DFT results

ordered VFe2Ge0.5Si0.5 [P4/mmm, #123] | r²SCAN | bulk modulus: 194 GPa
potassium barium bismuth oxide KBa3Bi4O12 [P-42m, #111] | r²SCAN+rVV10 | bulk modulus: 122 GPa
beryllium manganese oxide Be2Mn3O8 [R-3m, #166] | r²SCAN+U | bulk modulus: 176 GPa
YbW4C4 [I4/m] | r²SCAN | bulk modulus: 221 GPa
Ge24Se5 [Imm2] | r²SCAN | bulk modulus: 42 GPa
Be4Te3Se [P-43m] | r²SCAN | bulk modulus: 63 GPa
magnesium vanadium oxide MgVO2 [R-3m, #166] | r²SCAN+U | bulk modulus: 175 GPa
Cr2 O5 Si1 [P-1, #2] | r²SCAN | bulk modulus: 178 GPa
cesium silver indium telluride CsAgIn2Te4 [P3121, #152] | r²SCAN | bulk modulus: 22 GPa
Cs4 Ga2 Hg1 Si1 Te8 [Cc, #9] | r²SCAN | bulk modulus: 17 GPa
scandium iron gallium silicide Sc6Fe16Ga7Si [Fm-3m, #225] | r²SCAN | bulk modulus: 116 GPa
Bi4 Cu1 Ge1 Ir7 Se8 Te3 [R3, #146] | r²SCAN | bulk modulus: 120 GPa
yttrium thorium hydride YTh2H6 [P-3m1, #164] | PBEsol | bulk modulus: 94 GPa
B2 C1 Ti2 [R-3m, #166] | r²SCAN | bulk modulus: 257 GPa
intermetallic Pa2Fe3Co [R-3m, #166] | r²SCAN | bulk modulus: 129 GPa
magnesium cadmium arsenide MgCd2As2 [P42/nmc, #137] | r²SCAN+rVV10 | bulk modulus: 57 GPa